First-principles data

Crystal & Space group & Case & Functional & Result & lab value \\
\hline
cubic zinc peroxide & - & - & HSE06 & lattice parameter a 4.896 Å; mass density 5.510 g/cm3; mean nearest-neighbor separation 1.677 Å; minimum interatomic distance 1.460 Å & a = 4.871 Å (cubic, X-ray diffraction), density 5.6 g/cm³ (cubic, X-ray density, Z = 4) \\
tetragonal RuAl$_3$ & P4$_2$/mnm & - & r2SCAN & lattice parameter a 6.491 Å; cell length c 6.548 Å; mass density 4.382 g/cm3; mean nearest-neighbor separation 2.442 Å; minimum interatomic distance 2.441 Å & - \\
hexagonal Pd$_6$SnSb$_2$ & P$\bar{6}$2m & - & r2SCAN & lattice parameter a 7.473 Å; cell length c 3.196 Å; mass density 10.75 g/cm3; mean nearest-neighbor separation 2.695 Å; minimum interatomic distance 2.644 Å & - \\
Pd5BiSe2 & - & sheet & r2SCAN & lattice parameter a 4.175 Å; distance between the outermost atomic planes 6.635 Å & - \\
hexagonal Ca$_2$Ni$_{12}$P$_7$ & P$\bar{6}$ & calcium-site strontium (15-fold site), on 1 of 4 sublattice sites & r2SCAN & lattice parameter a 9.030 Å; cell length c 3.669 Å; average distance from the dopant site to its 15 nearest neighbors 2.978 Å; atomic volume change ΔΩ/Ω$_0$ 0.985 % & - \\
triclinic Ga$_8$As$_3$Sb$_5$ & P1 & - & r2SCAN & lattice parameter a 4.219 Å; b 7.308 Å; cell length c 13.98 Å & - \\
monoclinic Zn$_3$Mo$_2$O$_9$ & P2$_1$/m & molybdenum-site silver (site 2 of 2), on 1 of 4 sublattice sites & r2SCAN & lattice parameter a 7.732 Å; b 7.052 Å; cell length c 8.394 Å; average distance from the dopant site to its 4 nearest neighbors 1.935 Å; atomic volume change ΔΩ/Ω$_0$ -2.302 % & - \\
Ta2GaC MAX phase & P63/mmc & Co substituting for Ta, 1 in 16 & r2SCAN & lattice parameter a 3.112 Å; cell length c 13.36 Å; average distance from the dopant site to its 3 nearest neighbors 2.056 Å; atomic volume change ΔΩ/Ω$_0$ -1.151 % & - \\